First-principles data

Measurements on Cu (Fm-3m) find a bulk modulus of 137 GPa (fcc, 298 K).
Q: What does PBEsol give for cubic Cu (space group Fm-3m)?
A: The K_0 is 166 GPa.

Task: estimate the GFN1-xTB (tight binding) result for tetragonal ordered Ge0.1Si0.9 (space group I-4).
Answer: K_0 82 GPa

Task: estimate the PBE result for monoclinic ordered Ge2.5Sn0.5N4 (space group Pm).
Answer: K_0 143 GPa

Q: What does SevenNet-0 (machine-learned potential) give for monoclinic GaAlN2O8 (space group C2)?
A: The K_0 is 37 GPa.